Within HSEsol, the (11-20) surface of EuCdPb [P63mc] (5.0 Å film) is found to have an ionization energy of 3.7 eV. Within vdW-DF3-opt1, a (110) slab of ZnHgO$_2$ [I-42d] (7.0 Å slab) is found to have an ionization energy of 6.3 eV. A (10-11) slab of Ta$_2$BaO$_6$ [P-31m] (10.7 Å slab) was studied in r²SCAN, where its ionization energy equals 7.3 eV. A (100) slab of Al$_2$In$_3$P$_4$As [Imm2] (8.1 Å slab) was studied in PBEsol, where its ionization energy equals 5.3 eV.